Calculated properties

4H-SiC, (Sc_Si–C_i) defect complex, 4H polytype, charge 0, spin 1/2, on the quasi-cubic site of Si, about Cs symmetry by hybrid DFT (HSE06) -> total spin population on the C atoms 0.71 electrons, total spin population on the Sc atoms 0.14 electrons, total spin population on the Si atoms 0.14 electrons
C (Fd-3m), Ge on C's site next to S on C's site, charge -1, spin 1/2, about Cs symmetry by PBEsol on HSE06 geometries -> total spin population on the C atoms 0.76 electrons, total spin population on the Ge atoms 0.01 electrons, total spin population on the S atoms 0.23 electrons
HfO2 (Pca21), C on O's site next to F on O's site, charge +2, spin 1/2, on the O site with 3 Hf at a mean 2.10 Å and the O site with 3 Hf at a mean 2.10 Å, about C1 symmetry by PBEsol on HSE06 geometries (remark: the electron may be partly the host's own) -> total spin population on the C atoms 0.58 electrons, total spin population on the F atoms 0.02 electrons, total spin population on the Hf atoms 0.14 electrons, total spin population on the O atoms 0.26 electrons
monoclinic ZrO2 (P21/c), (C_O–Hf_Zr) defect complex, charge +1, spin 1/2, on the O site with 3 Zr at a mean 2.09 Å, about C1 symmetry by DD-PBE0 on HSE06 geometries -> total spin population on the C atoms 0.70 electrons, total spin population on the Hf atoms 0.02 electrons, total spin population on the O atoms 0.22 electrons, total spin population on the Zr atoms 0.07 electrons